Compound	Symmetry	Case	expt.	Theory	Result
triclinic CsSnTeSe2(1 -1 1) surface	P-1, No. 2	-	-	r2SCAN+rVV10	surface energy per unit area 0.2 J/m2
In2AlP3	I-4m2	Ca on In's site	-	r2SCAN, against HSE06's band edges	acceptor level position above Ev 0.27 eV; trap depth of the deepest defect level, relative to the nearest band edge 0.27 eV
BaSrBiSbO6	R3	-	-	r2SCAN	total magnetic moment per atom 0.0 μB per atom
AuNb2Se6	C2/m	-	-	r2SCAN+rVV10	ΔHf -0.7 eV per atom
hexagonal Ba3(BO3)(PO4)	P6_3mc, No. 186	-	density 4.883 g/cm³ (hexagonal, calculated from X-ray cell)	r2SCAN	crystallographic density Dx 4.83 g/cm³; formation energy with respect to competing phases 29 meV/atom; crystal binding energy relative to isolated atoms 6.01 eV per atom
tetragonal TiNi6Sb	P4/mmm, No. 123	-	-	r2SCAN	total magnetic moment per atom 0.0 μB per atom
tetragonal Ti8FeCu3(1 1 0) surface	P4/mmm, No. 123	non-spin-polarized	-	r2SCAN	vacuum work function 4.0 eV
monoclinic Tb3GaS2(1 0 -1) surface	C2/m, No. 12	-	-	r2SCAN	surface energy per unit area 0.8 J/m2